First-principles data

formula	symmetry	system	theory	remark	result
rhombohedral ordered In₀.₂₅Ga₀.₇₅P₀.₅Sb₀.₅	R3m, no. 160	-	SOGGA	-	stiffness matrix element C44 25.73 GPa; Hill-averaged Poisson ratio 0.278; empirical-model Hv 4.788 GPa; polycrystalline longitudinal sound velocity 4.462 km s⁻¹; shear sound speed (polycrystalline) 2.473 km s⁻¹; Debye temperature (elastic) 279.8 K
hexagonal silicon(IV) oxide	P6₃22, no. 182	+2.4% uniaxial strain along [0001]	AM05	-	lowest q = 0 optical phonon frequency ν_opt (minus sign if imaginary) 38.73 cm^-1
tetragonal BiTl₃Se₄	I4/mmm, no. 139	-	DFT (r2SCAN)	without LO-TO splitting	highest optical phonon frequency at Γ 125 cm^-1
orthorhombic PdSe₂F	C222₁, no. 20	+1% uniaxial strain along [100]	hybrid DFT (HSE06)	-	N(E) within ~0.2 eV of E_F 0.333 states/eV per atom; energy difference ΔE with respect to the unstrained lattice 0.208 meV atom⁻¹; uniaxial normal stress (compression negative) 0.368 GPa
monoclinic TaLaBa₂O₆	C2/m, no. 12	-	r2SCAN+D3(BJ)	without LO-TO splitting	highest optical phonon frequency at Γ 791 cm^-1
monoclinic Ca₃Sr₃GeO₈	C2/m, no. 12	-1.5% biaxial strain in the (001) plane	DFT (r2SCAN)	-	largest Ca–ligand distance in the first coordination shell 2.501 Å; perpendicular strain ε_⊥ along the (001) normal 0.866 %
triclinic ZnBeGe₂Sb₃P	P1, no. 1	on the lattice of BeZnSi2Sb3P	evGW0@r2SCAN	-	calculated lowest direct band-gap energy E_dir 1.030 eV
tetragonal InCuNiPd	I4̄m2, no. 119	-	DFT (r2SCAN)	-	volume per atom 14 Å^3/atom
orthorhombic V₅Si	Cmmm, no. 65	at 4.5 GPa	DFT (r2SCAN)	-	N(E) within ~0.2 eV of E_F 0.829 states/eV per atom
tetragonal NbLa₂AsO₈	I4̄m2, no. 119	-1% biaxial strain in the (100) plane	GW (G0W0@HSE06)	-	calculated band gap E_g 7.1 eV
Al2Ga2SnAs2Se	C2	-	DFT (r2SCAN)	doubtful	reciprocal of the direction-averaged inverse hole effective mass 0.249 mₑ
monoclinic Sc₃Cd₃As₃Se₂S	Cm, no. 8	-	r2SCAN+D3(BJ)	-	conduction-band effective mass 0.23 mₑ